First-principles data

- SnNi5B (P4/mmm, #123): DFT-r2SCAN net magnetization 0.05 Bohr magnetons per atom
- TaHfB4 (Immm, #71): DFT-r2SCAN electron occupation of the 5d subshell per hafnium atom 3.1, occupied Hf 5d band center relative to the Fermi level -5.09 eV, electron occupation of the 5d subshell per tantalum atom 3.9, occupied Ta 5d band center relative to the Fermi level -4.66 eV, electron occupation of the 2p subshell per boron atom 2.5, occupied B 2p band center relative to the Fermi level -6.25 eV
- Ru2PdCsO8 (C2/m, #12): r2SCAN shifted to the HSE06 gap calculated onset–gap separation (E_onset − E_gap) 0.05 eV, direct-transition absorption onset at α = 10 × 10⁴ cm⁻¹ 1.17 eV, direct-transition absorption coefficient α(589 nm) 47 per μm, photovoltaic efficiency limit of a 0.5 μm film from direct optical transitions 31.6 %
- AgMgLaCa (P4mm, #99): DFT-r2SCAN imaginary part of the interband dielectric function at 0.5 eV 92, imaginary part of the interband dielectric function at 0.75 eV 52, imaginary part of the interband dielectric function at 1 eV 37, imaginary part of the interband dielectric function at 1.25 eV 22, imaginary part of the interband dielectric function at 1.5 eV 15, imaginary part of the interband dielectric function at 2 eV 11
- ThCd2Pb (P4/mmm): DFT-r2SCAN lightness in the CIE L*a*b* color space 81, redness (a*) 2, colour coordinate b* 6, metric chroma C*_ab 6
- Ti3ZnLa2O10 (I-4m2, #119): DFT-r2SCAN calculated band-gap energy 2.59 eV
- InPdRhCa (F-43m, #216): DFT-r2SCAN V/N 18.2 A^3/atom
- V3Zr2Si4 (P21/c, #14): DFT-r2SCAN electron occupation of the 4d subshell per zirconium atom 3.3, occupied Zr 4d band center relative to the Fermi level -2.80 eV, electron occupation of the 3d subshell per vanadium atom 4.1, occupied V 3d band center relative to the Fermi level -2.07 eV, electron occupation of the 3p subshell per silicon atom 3.0, occupied Si 3p band center relative to the Fermi level -3.76 eV